First-principles data

Crystal & Space group & Case & Theory & Remark & Surface energy σ [J m-2] \\
\hline
BaBi$_2$O$_6$ & P$\bar{3}$1m & (10$\bar{1}$1) face, slab thickness = 14.8 Å & r2SCAN+rVV10 & - & 0.82 \\
RhAuCu2 & P4/mmm & (110) surface, 5.8 Å film & PET-OMAD-S (machine-learned potential) & - & 1.79 \\
YRh$_2$PdGa$_4$ & R$\bar{3}$m & (11$\bar{2}$0) face, slab thickness = 8.4 Å & DFT-HSE06 & doubtful: it includes the strain energy of another functional's geometry & 1.36 \\
Ge$_3$Te$_4$ & C2/m & (110) face, slab thickness = 11.4 Å & r2SCAN+SOC & doubtful: it includes the strain energy of another functional's geometry & 0.17 \\
Mg$_2$CdZnTe$_4$ & R3m & (11$\bar{2}$0) face, slab thickness = 9.0 Å & DFT-r2SCAN & - & 0.31 \\
RbMgIrCl$_6$ & P312 & (11$\bar{2}$0) face, slab thickness = 12.5 Å & DFT-r2SCAN & - & 0.41 \\
ordered Hf$_{0.5}$Zr$_{0.5}$O$_2$ & Pc & (010) face, slab thickness = 5.0 Å & DFT-PBEsol & - & 1.71 \\
WFe$_5$Al$_4$ & P4/mmm & (101) face, slab thickness = 11.3 Å & PET-OMat-S (machine-learned potential) & - & 2.44 \\
Hg2ZnTe3 & P3m1 & (11-20) surface, 9.0 Å film & DFT-r2SCAN & - & 0.15 \\
Ag2Cu3In & Cm & (010) surface, 4.6 Å film & DFT-r2SCAN & - & 1.16 \\
MgSc$_2$Au$_4$In & R$\bar{3}$m & (11$\bar{2}$0) face, slab thickness = 9.4 Å & SOGGA & doubtful: it includes the strain energy of another functional's geometry & 1.26 \\
Cd$_2$Zn$_2$Se$_3$Te & R3m & (11$\bar{2}$0) face, slab thickness = 6.3 Å & SevenNet-0 (machine-learned potential) & - & 0.26 \\
YAuO & P4/nmm & (100) face, slab thickness = 3.8 Å & DFT-r2SCAN & - & 0.90 \\
Zr2NiGe2 & C2/m & (001) surface, 8.5 Å film & r2SCAN+rVV10 & - & 2.03 \\
KNaPH & P3m1 & (11$\bar{2}$0) face, slab thickness = 14.9 Å & MACE-MPA-0 (machine-learned potential) & - & 0.33 \\
TiNb & I4/mmm & (110) surface, 8.2 Å film & DFT-PBEsol & - & 2.13 \\
NaLiTe & Pnma & (100) surface, 11.4 Å film & vdW-DF2 & doubtful: it includes the strain energy of another functional's geometry & 0.64 \\
WSi$_2$C$_3$ & I$\bar{4}$m2 & (100) face, slab thickness = 9.3 Å & rMS-RPBEl & doubtful: it includes the strain energy of another functional's geometry & 1.61 \\
CoV & Pm$\bar{3}$m & (110) face, slab thickness = 12.1 Å & MEAM (force field) & - & 2.33 \\
FePdSb4 & P21/c & (010) surface, 6.4 Å film & DFT-PBEsol & doubtful: the cells may differ in a second way, such as a distortion that only some of them made, so their differences needn't come from the stated change & 0.79 \\
WFePt$_2$ & I4/mmm & (100) face, slab thickness = 3.8 Å & DFT-r2SCAN & doubtful: it includes the strain energy of another functional's geometry & 2.40 \\
La3CrAl3Ge2 & P-62m & (10-10) surface, 18.6 Å film & r2SCAN+rVV10 & doubtful: it includes the strain energy of another functional's geometry & 1.24 \\
Mg$_3$Rh$_2$Zn$_4$ & C2/m & (100) face, slab thickness = 8.3 Å & DFT-PBEsol & - & 1.55 \\
Hf$_3$CoGe$_2$ & Pnma & (001) face, slab thickness = 10.3 Å & PET-OMat-S (machine-learned potential) & - & 1.61 \\